Calculated properties

Ba2MgPd3Sn4 (P-4m2) was studied in DFT (r2SCAN), where its Bader partial charge averaged over Ba sites equals 1.26 e, its Bader partial charge averaged over Mg sites equals 1.46 e, its Bader partial charge averaged over Pd sites equals -0.89 e and its Bader partial charge averaged over Sn sites equals -0.32 e.
Within DFT (r2SCAN), CaLa4Ag5 (P4/mmm) is found to have an intensity reflection coefficient at 450 nm of 44 %, an intensity reflection coefficient at 550 nm of 52 %, an intensity reflection coefficient at 633 nm of 52 % and an intensity reflection coefficient at 650 nm of 53 %.
C4H14N2O7S2Zn (P-1) was studied in r2SCAN+rVV10 shifted to the HSE06 gap, where its refractive index at 589 nm nearly normal to the ac plane equals 1.65, its n(589 nm) at 12° from the a axis equals 1.66 and its 589 nm refractive index for polarization 10° off the c-axis equals 1.68.
CaZn2AlSi (I-4m2) was studied in DFT (r2SCAN), where its volume-normalized absorption cross section of a small nanosphere in water (400–700 nm) equals 9.7 μm²/μm³ and its volume-normalized absorption cross section of a small nanosphere in water (700–1350 nm) equals 6.0 μm²/μm³.
Within DFT (r2SCAN), Hf2AlSn (P21/m) is found to have a 5d-projected electron count per Hf site in the occupied bands of 3.2, an occupied Hf 5d band centre relative to EF of -1.89 eV, a 3p-projected electron count per Al site in the occupied bands of 2.4, an occupied Al 3p band centre relative to EF of -2.95 eV, a 5s-projected electron count per Sn site in the occupied bands of 1.2 and an occupied Sn 5s band centre relative to EF of -8.36 eV.
BaCdSbF (P4/nmm) was studied in r2SCAN+rVV10, where its principal EFG component Vzz at the Sb site equals 3.11 ×10²¹ V/m², its Sb quadrupolar asymmetry parameter ηQ equals 0.00, its magnitude of the Sb quadrupole coupling constant equals 40.9 MHz, its maximum antimony nuclear quadrupole resonance (NQR) frequency equals 12.3 MHz, its principal EFG component Vzz at the F site equals -0.64 ×10²¹ V/m² and its F quadrupolar asymmetry parameter ηQ equals 0.00.
Y2Au2Zn (P4/mbm) was studied in DFT (r2SCAN), where its volume-normalized absorption cross section of a small nanosphere in water (400–700 nm) equals 25 μm²/μm³ and its volume-normalized absorption cross section of a small nanosphere in water (700–1350 nm) equals 5.0 μm²/μm³.
Within DFT (r2SCAN), Sr2InTeO6 (P21/c) is found to have an unscreened intraband plasma energy of 2.72 eV, a lowest of the three principal unscreened plasma energies of 2.53 eV, a lowest bulk plasmon energy of 1.31 eV, an interband threshold energy Eib of 1.63 eV, a width of the transparent window on the high-energy side of the plasmon of 0.31 eV and a solar absorptance of an opaque sample of 75 %.